Calculated properties

Compound & System & Method & Remark & Vacuum level (VL) shift due to the adsorbate, referenced to the adsorbate-free surface [eV] \\
\hline
α-cristobalite SiO$_2$ (101) with silanol number α$_{OH}$ = 4.9 nm⁻² (single silanols) & adsorbed product of the step O-SiMe2(NMe2)* + H2O → O-SiMe2(OH)* + HNMe2 (earlier: SiMe2(NMe2)2 binds at O-H and loses NMe2 as HNMe2), coverage 0.61 per nm² & r²SCAN on r²SCAN+rVV10 geometries & the product may have lower forms & -0.27 \\